tetragonal Nb₄VGe₃ (I4/mcm); r²SCAN; Nb 4d partial density of states at the Fermi level per eV per Nb atom: 0.46; V 3d partial density of states at the Fermi level per eV per V atom: 0.45; Ge 4s partial density of states at the Fermi level per eV per Ge atom: 0.007; Ge 4p partial density of states at the Fermi level per eV per Ge atom: 0.077
cubic MgIr₂Ge (Fm3̄m); r²SCAN; Ir 5d partial density of states at the Fermi level per eV per Ir atom: 0.32; Ge 4s partial density of states at the Fermi level per eV per Ge atom: 0.17; Ge 4p partial density of states at the Fermi level per eV per Ge atom: 0.090
hexagonal Ho₂Co₁₂P₇ (P6̄); r²SCAN; Ho 5d partial density of states at the Fermi level per eV per Ho atom: 0.31; Co 3d partial density of states at the Fermi level per eV per Co atom: 0.51; P 3p partial density of states at the Fermi level per eV per P atom: 0.15
hexagonal Ti₄Ga₃ (P6/mmm); r²SCAN; Ti 3d partial density of states at the Fermi level per eV per Ti atom: 0.56; Ga 4s partial density of states at the Fermi level per eV per Ga atom: 0.010; Ga 4p partial density of states at the Fermi level per eV per Ga atom: 0.070